Compound & Symmetry & Case & measured & Functional & Remark & Result \\
\hline
full-Heusler VMn2Al & - & - & ordered moment 1.5 μB (L21, for Mn, 298 K, neutron powder diffraction) & WC & doubtful & average DOS within approximately ±0.2 eV of the Fermi level 0.719 states/eV per atom; average Fermi velocity 2.255 10⁵ m/s; electron spin polarization in an energy window around E_F -89.54 %; largest single-site spin moment (m_max) 1.312 Bohr magnetons \\
CuPbO2 & P4mm & - & - & rev-vdW-DF2 & doubtful & average DOS within approximately ±0.2 eV of the Fermi level 0.274 states/eV per atom \\
TaNbS2Te2 & P-6m2 & (0001) plane strained biaxially by +3%, remaining dimensions unchanged & - & LDA & - & average DOS within approximately ±0.2 eV of the Fermi level 0.875 states/eV per atom \\
Bi2RuScO6 & P4/mmm & - & - & PBEsol & - & average DOS within approximately ±0.2 eV of the Fermi level 0.373 states/eV per atom; electron spin polarization in an energy window around E_F -25.50 %; largest single-site spin moment (m_max) 0.825 Bohr magnetons \\